First-principles data

r2SCAN gives a Ga atom (with a share of the trapped electrons; neighbours O at 1.92, 1.94, 2.00 and 2.04 Å; nearest metal Ga at 2.49 Å; 3.25 Å from the defect) at interstitial H (charge -1; as a hydroxyl; nearest metals Ga at 2.4 Å, In at 2.6 Å, Ga at 2.7 Å, Ga at 2.8 Å and Ga at 3.1 Å) in indium gallium oxide (amorphous, 1 In per 2 Ga) (remark: such values missed their lab check; a learned potential made the glass; metals trap two of the electrons, and in HSE06 such forms are almost never as stable as charge +1; includes a lasting rearrangement of the glass) a ⁷¹Ga C_Q of -13.3 MHz and an asymmetry parameter η of the electric field gradient tensor of 0.26.